DFT results

compound  symmetry  method  result
Rb2AsH  Cmcm  r2SCAN+rVV10  number of 4p electrons per rubidium atom in filled states 6.0; centroid of the occupied Rb 4p PDOS (E_VBM = 0) -11.69 eV; number of 4s electrons per arsenic atom in filled states 1.7; centroid of the occupied As 4s PDOS (E_VBM = 0) -9.13 eV; number of 4p electrons per arsenic atom in filled states 4.4; centroid of the occupied As 4p PDOS (E_VBM = 0) -0.91 eV
RbK₂PtO₄  I4̄m2  r²SCAN  number of 4p electrons per rubidium atom in filled states 5.9; centroid of the occupied Rb 4p PDOS (E_VBM = 0) -9.62 eV; number of 3p electrons per potassium atom in filled states 6.0; centroid of the occupied K 3p PDOS (E_VBM = 0) -12.81 eV; number of 5d electrons per platinum atom in filled states 7.4; centroid of the occupied Pt 5d PDOS (E_VBM = 0) -4.49 eV
IrPd3In4  P4/mmm  r²SCAN  number of 5d electrons per iridium atom in filled states 8.2; centre of gravity of the occupied Ir 5d states with respect to the Fermi energy -2.80 eV; number of 4d electrons per palladium atom in filled states 9.4; centre of gravity of the occupied Pd 4d states with respect to the Fermi energy -3.40 eV; number of 5s electrons per indium atom in filled states 1.0; centre of gravity of the occupied In 5s states with respect to the Fermi energy -7.03 eV
RbK₂CdF₅  Immm  r²SCAN  number of 2p electrons per fluorine atom in filled states 5.8; centroid of the occupied F 2p PDOS (E_VBM = 0) -1.50 eV
La4RuPt  C2/c  r²SCAN  number of 5d electrons per lanthanum atom in filled states 2.1; centre of gravity of the occupied La 5d states with respect to the Fermi energy -1.82 eV; number of 4f electrons per lanthanum atom in filled states 0.2; centre of gravity of the occupied La 4f states with respect to the Fermi energy -1.95 eV; number of 4d electrons per ruthenium atom in filled states 7.3; centre of gravity of the occupied Ru 4d states with respect to the Fermi energy -2.18 eV
Rb₂BiMoO₄(PO₄)  Ibca  r²SCAN  number of 4d electrons per molybdenum atom in filled states 3.5; centroid of the occupied Mo 4d PDOS (E_VBM = 0) -3.76 eV; number of 3p electrons per phosphorus atom in filled states 1.0; centroid of the occupied P 3p PDOS (E_VBM = 0) -4.69 eV; number of 2p electrons per oxygen atom in filled states 4.9; centroid of the occupied O 2p PDOS (E_VBM = 0) -2.27 eV
Hf3Au4Sn4  I-42m  r²SCAN  number of 5d electrons per hafnium atom in filled states 3.0; centroid of the occupied Hf 5d PDOS (E_VBM = 0) -2.72 eV; number of 5d electrons per gold atom in filled states 9.4; centroid of the occupied Au 5d PDOS (E_VBM = 0) -5.76 eV; number of 5s electrons per tin atom in filled states 1.5; centroid of the occupied Sn 5s PDOS (E_VBM = 0) -7.66 eV
EuZr4(PO4)6  R-3  r²SCAN  number of 3p electrons per phosphorus atom in filled states 1.0; centroid of the occupied P 3p PDOS (E_VBM = 0) -8.96 eV; number of 2p electrons per oxygen atom in filled states 4.9; centroid of the occupied O 2p PDOS (E_VBM = 0) -6.56 eV
C₆H₂F₄  P2₁/c  r2SCAN+rVV10  number of 2p electrons per carbon atom in filled states 2.5; centroid of the occupied C 2p PDOS (E_VBM = 0) -5.44 eV; number of 1s electrons per hydrogen atom in filled states 0.7; centroid of the occupied H 1s PDOS (E_VBM = 0) -6.31 eV; number of 2p electrons per fluorine atom in filled states 5.3; centroid of the occupied F 2p PDOS (E_VBM = 0) -6.03 eV
Heusler LuAu₂In  -  r²SCAN  number of 5d electrons per lutetium atom in filled states 2.3; centre of gravity of the occupied Lu 5d states with respect to the Fermi energy -3.24 eV; number of 4f electrons per lutetium atom in filled states 14; centre of gravity of the occupied Lu 4f states with respect to the Fermi energy -5.36 eV; number of 5d electrons per gold atom in filled states 9.6; centre of gravity of the occupied Au 5d states with respect to the Fermi energy -5.03 eV
K₃Zn₂O₄  C2/c  r²SCAN  number of 3p electrons per potassium atom in filled states 5.9; centre of gravity of the occupied K 3p states with respect to the Fermi energy -12.54 eV; number of 3d electrons per zinc atom in filled states 9.9; centre of gravity of the occupied Zn 3d states with respect to the Fermi energy -4.98 eV; number of 2p electrons per oxygen atom in filled states 5.3; centre of gravity of the occupied O 2p states with respect to the Fermi energy -1.60 eV
Cs₂NpO₂Cl₄  C2/m  r2SCAN+U  number of 5p electrons per cesium atom in filled states 6.0; centroid of the occupied Cs 5p PDOS (E_VBM = 0) -5.91 eV; number of 6d electrons per neptunium atom in filled states 1.8; centroid of the occupied Np 6d PDOS (E_VBM = 0) -2.69 eV; number of 5f electrons per neptunium atom in filled states 3.8; centroid of the occupied Np 5f PDOS (E_VBM = 0) -1.31 eV